First-principles data

Calculations on bridgmanite (MgSiO3) [Pnma] with r2SCAN yield a specific isochoric heat capacity cv at T = 298 K of 0.800 kJ/(kg K).
With r2SCAN, we obtain for AgAlSeS [I212121] a specific isochoric heat capacity cv at T = 298 K of 0.366 kJ/(kg K).
Calculations on Y4MnOSe6 [No. 186] with r2SCAN yield a specific isochoric heat capacity cv at T = 298 K of 0.314 kJ/(kg K).
With r2SCAN, we obtain for scheelite-type RbIO4 a specific isochoric heat capacity cv at T = 298 K of 0.428 kJ/(kg K).
Calculations on gamma-PdCl2 with r²SCAN+rVV10 yield a specific isochoric heat capacity cv at T = 298 K of 0.385 kJ/(kg K).
With r²SCAN+U, we obtain for SrCoO3 [No. 33] a specific isochoric heat capacity cv at T = 298 K of 0.491 kJ/(kg K).
With r2SCAN, we obtain for ZrPN3 [No. 15] a specific isochoric heat capacity cv at T = 298 K of 0.475 kJ/(kg K).
With r2SCAN, we obtain for Na2BaSi2O6 [No. 4] a specific isochoric heat capacity cv at T = 298 K of 0.589 kJ/(kg K).
With r²SCAN+rVV10, we obtain for CsSm2CuSe4 [No. 63] a specific isochoric heat capacity cv at T = 298 K of 0.238 kJ/(kg K).
Calculations on Gd2S3-type Y2O3 with r2SCAN yield a specific isochoric heat capacity cv at T = 298 K of 0.450 kJ/(kg K).
Calculations on Ag2HgGeS4 [I-42m] with r2SCAN yield a specific isochoric heat capacity cv at T = 298 K of 0.299 kJ/(kg K).
Calculations on BaIBr [Pnma] with r²SCAN+rVV10 yield a specific isochoric heat capacity cv at T = 298 K of 0.214 kJ/(kg K).
Calculations on Cr(SeO3)F [P-1] with r²SCAN+U yield a specific isochoric heat capacity cv at T = 298 K of 0.568 kJ/(kg K).
Calculations on perovskite KNiF3 [No. 221] with r²SCAN+U yield a specific isochoric heat capacity cv at T = 298 K of 0.711 kJ/(kg K).
Calculations on RbSc5Te8 [No. 12] with r²SCAN+rVV10 yield a specific isochoric heat capacity cv at T = 298 K of 0.252 kJ/(kg K).
With r²SCAN+U, we obtain for MnCr2F8 [No. 121] a specific isochoric heat capacity cv at T = 298 K of 0.718 kJ/(kg K).